bare TiN(100), ordered monolayer of the thiol C11H24OS (R-SH → RS* + ½ H2, R = 11-hydroxyundecyl), 3.2 molecules per nm², 2 per cell; optB88-vdW on rev-vdW-DF2 geometries (remark: not checked against measurements; noisy by about 0.05 eV); work function of the uncoated surface 3.19 eV
unmodified copper (111), ordered monolayer of the amine C6H7N (R-NH2 → RNH2*, R = phenyl), Γ = 5.21 molecules nm⁻², 2/cell; BEEF-vdW on rev-vdW-DF2 geometries (remark: not checked against measurements); work function of the uncoated surface 4.99 eV
unmodified tantalum (110), ordered monolayer of the phosphonic acid C12H27O3P (R-PO(OH)2 → RPO3* + H2, R = dodecyl), Γ = 4.35 molecules nm⁻², 1/cell; optB88-vdW on rev-vdW-DF2 geometries (remark: not checked against measurements; noisy by about 0.05 eV); work function of the uncoated surface 4.99 eV
unmodified molybdenum (110), ordered monolayer of the amine C8H19N (R-NH2 → RNH2*, R = octyl), Γ = 4.09 molecules nm⁻², 2/cell; optB88-vdW on rev-vdW-DF2 geometries (remark: not checked against measurements; noisy by about 0.05 eV); work function of the uncoated surface 4.85 eV
unmodified iridium (111), ordered monolayer of the thiol C4H10S (R-SH → RS* + ½ H2, R = butyl), Γ = 5.24 molecules nm⁻², 1/cell; BEEF-vdW on rev-vdW-DF2 geometries (remark: not checked against measurements); work function of the uncoated surface 5.72 eV
unmodified gold (111), ordered monolayer of the thiol C8H18S (R-SH → RS* + ½ H2, R = octyl), Γ = 5.49 molecules nm⁻², 2/cell; optB88-vdW on rev-vdW-DF2 geometries (remark: not checked against measurements; noisy by about 0.05 eV; without the herringbone reconstruction); work function of the uncoated surface 5.49 eV
unmodified cobalt (0001), ordered monolayer of the thiol C11H24S (R-SH → RS* + ½ H2, R = undecyl), Γ = 5.44 molecules nm⁻², 2/cell; optB88-vdW on rev-vdW-DF2 geometries (remark: not checked against measurements; noisy by about 0.05 eV); work function of the uncoated surface 5.24 eV
unmodified ruthenium (0001), ordered monolayer of the alkyne C20H38 (R-C≡CH → RCC* + ½ H2, R = octadecyl), Γ = 3.97 molecules nm⁻², 1/cell; optB88-vdW on rev-vdW-DF2 geometries (remark: not checked against measurements; noisy by about 0.05 eV); work function of the uncoated surface 5.32 eV
unmodified tungsten (110), ordered monolayer of the amine C4H11N (R-NH2 → RNH2*, R = butyl), Γ = 4.04 molecules nm⁻², 2/cell; optB88-vdW on rev-vdW-DF2 geometries (remark: not checked against measurements; noisy by about 0.05 eV); work function of the uncoated surface 5.07 eV
bare Ag(111), ordered monolayer of the carboxylic acid C19H38O2 (R-COOH → RCOO* + ½ H2, R = octadecyl), 4.63 molecules per nm², 1 per cell; optB88-vdW on rev-vdW-DF2 geometries (remark: not checked against measurements; noisy by about 0.05 eV); work function of the uncoated surface 4.78 eV